Calculated properties

Crystal & Symmetry & System & Method & Result \\
\hline
triclinic Sc2Si4O11 & P-1 & fixed Al2Si4O11 cell & sX-LDA & calculated minimum direct energy gap 5.799 eV \\
tetragonal barium aluminum selenide (BaAl2Se4) & I4/m & - & GGA-PBEsol & calculated minimum direct energy gap 2.651 eV \\
rhombohedral Hf-Ni-Al compound Hf2NiAl3 & R-3m & - & M06-SX & calculated energy band gap 0.00 eV \\
tetragonal silver copper bismuth selenide (AgCuBi2Se4) & I-4 & 4 GPa & GGA-PBEsol & calculated minimum direct energy gap 0.710 eV \\